Task: estimate the r2SCAN result for Sm2SiO4Se (Pbcm).
Answer: formation energy per atom -3.30 eV atom⁻¹